| Formula | Case | Theory | Remark | Largest free energy barrier at 80 °C measured from the reactants or any preceding minimum [kJ/mol] | log10 of the reaction rate per bond in 1/s from the Eyring equation at 80 °C with 1 M etchant |
|---|---|---|---|---|---|
| Ge–Si bond oxidation in Ge(SiH$_{3}$)(OH)$_{2}$-SiH$_{3}$ (SiGe cluster model) by aqueous H$_{2}$O$_{2}$ | 4 additional explicit water molecules, 1 M etchant, stepwise oxidation | ωB97M-V/SMD//B3LYP-D4 | this method missed its lab check; the change with temperature is unreliable; ωB97M-V's barriers for Ge and SiGe are far above those from measured etch rates | 103.2 | -2.4 |